Computed values

V2W intermetallic [I4/mmm], neutral point defect O_i, 27-atom supercell, V-rich conditions; r²SCAN; formation energy E_f: -3.0 eV